Calculated properties

1. cubic carbon [Fd-3m, #227], O–N complex (O_{C}–N_{C}), charge 0, spin 1/2, about Cs symmetry: DFT-HSE06 combined contribution of all carbon atoms to the net spin magnetisation 0.89 electrons, combined contribution of all nitrogen atoms to the net spin magnetisation 0.01 electrons, combined contribution of all oxygen atoms to the net spin magnetisation 0.10 electrons